First-principles data

Compound, Space group, Method, Formation energy [eV/atom]
ScZr4N, C2/c, r²SCAN, -0.67
BaCoTeO6, P312, r²SCAN, -1.71
Ruddlesden-Popper Ba2ZrO4, I4/mmm, r²SCAN, -3.38
Ti3IrO, Cmcm, r²SCAN, -1.60